Calculated properties

compound; case; theory; remark; result
alpha-arsenic triselenide; titanium replacing arsenic, Wyckoff position 4e, coordinated by 3 Se at 2.42 Å on average; r²SCAN+rVV10; this charge state isn't settled; "distance from the Ti atom to its nearest neighbour, Se (charge +1) 2.36 Å; displacement of the Ti atom from the lattice site (charge +1) 0.49 Å; distance from the Ti atom to its nearest neighbour, Se (charge 0) 2.42 Å; displacement of the Ti atom from the lattice site (charge 0) 0.41 Å; distance from the Ti atom to its nearest neighbour, Se (charge -2) 2.44 Å; displacement of the Ti atom from the lattice site (charge -2) 0.63 Å"
an adatom of Ti on free-standing monolayer GaSe; -; HSE06; "the same atoms are lower as another defect; such sites, shapes and spins missed their lab check"; "distance from the Ti atom to its nearest neighbour, Se (charge -1) 2.29 Å; Bader charge of the Ti atom (charge -1) 1.30 e"
hexagonal cadmium selenide; titanium replacing cadmium; r²SCAN+rVV10; -; "distance from the Ti atom to its nearest neighbour, Se (charge 0) 2.57 Å; displacement of the Ti atom from the lattice site (charge 0) 0.03 Å"